Simulation summary

According to PBEsol, SrAgZnGa in R3m has a bulk modulus of 47 GPa.
At the HSE06 level, ZnRh2 in No. 227 shows a bulk modulus of 186 GPa.
According to rVV10, ZrTaSnSe6 in No. 156 has a bulk modulus of 37 GPa.
According to AM05, Ba3S2Te in No. 164 has a bulk modulus of 38 GPa.
According to PET-MAD-S 1.6 (machine-learned potential), Ag2AlIn in R3m has a bulk modulus of 67 GPa.
At the PBEsol level, MgCdPbZnSe4 in I-4 shows a bulk modulus of 47 GPa.
At the PET-OMat-S (machine-learned potential) level, Zr2FeZn in No. 123 shows a bulk modulus of 111 GPa.
At the PBEsol level, Hf2MoPd in No. 123 shows a bulk modulus of 170 GPa.
According to HSE06, LaRuNAs in No. 129 has a bulk modulus of 162 GPa.
At the MACE-MPA-0 (machine-learned potential) level, Hf2GePtS8 in C2/m shows a bulk modulus of 49 GPa.
According to PET-MAD-S 1.6 (machine-learned potential), Zr4ZnAg3In4 in No. 44 has a bulk modulus of 89 GPa.
At the PBEsol level, Ba2AlTaO6 in Fm-3m shows a bulk modulus of 176 GPa.
At the SevenNet-0 (machine-learned potential) level, NaYBi2O6 in R3 shows a bulk modulus of 81 GPa.
At the EAM (force field) level, FePt4 in No. 87 shows a bulk modulus of 283 GPa.
According to PBEsol, antifluorite Na2S in No. 225 has a bulk modulus of 30 GPa. Measurements on it find a bulk modulus of 49.4 GPa (antifluorite, isothermal, literature value used as model input).
At the PBEsol level, ordered GaP0.4As0.4Sb0.2 in No. 44 shows a bulk modulus of 70 GPa.
According to r2SCAN, Ti2Si3C5 in Imm2 has a bulk modulus of 198 GPa.
According to PBEsol, MgCd4O5 in I4/m has a bulk modulus of 146 GPa.
According to MACE-MPA-0 (machine-learned potential), ordered Rb0.5K0.5Ba0.5Sr0.5I3 in No. 146 has a bulk modulus of 13 GPa.
At the HSE06+D3(BJ) level, InAlO3 in No. 36 shows a bulk modulus of 80 GPa.
At the PBEsol level, LuSbTe in No. 139 shows a bulk modulus of 69 GPa.
According to PBEsol, VW2 in No. 164 has a bulk modulus of 283 GPa.
At the PBEsol level, ordered CeMnSi0.75Ge0.25 in No. 107 shows a bulk modulus of 93 GPa.
At the PET-OMat-S (machine-learned potential) level, Mo2B3 in No. 44 shows a bulk modulus of 297 GPa.
At the PET-OMat-S (machine-learned potential) level, Pd7Cu in Fm-3m shows a bulk modulus of 150 GPa.
At the rVV10 level, HfSn2S2Se4 in No. 156 shows a bulk modulus of 36 GPa.
According to PBEsol, MgScAuCu in F-43m has a bulk modulus of 99 GPa.
According to r2SCAN, CaLaPt2Zn2 in No. 164 has a bulk modulus of 73 GPa.
According to HSE06, CoNi2Cu in P4/mmm has a bulk modulus of 165 GPa.
According to r2SCAN, FeGa2 in No. 47 has a bulk modulus of 108 GPa.
At the PBEsol level, Sr2CdP2 in P3m1 shows a bulk modulus of 39 GPa.
At the PET-OMAD-S+D3(BJ) (machine-learned potential) level, YZnNS in No. 166 shows a bulk modulus of 58 GPa.